According to r²SCAN+rVV10, an unsupported (110) nanosheet comprising 8 cationic layers of t-HfO2 (P42/nmc) (3.6 × 3.6 × 5.2 Å cell setting, bare surfaces, lateral lattice parameters relaxed, areas from the unrelaxed slab) (remark: not checked against measurements) has a ⟨d_bond⟩ in cation layer 7 from the higher-E_vac face of 2.120 Å and a ⟨d_bond⟩ in cation layer 8 from the higher-E_vac face of 2.044 Å.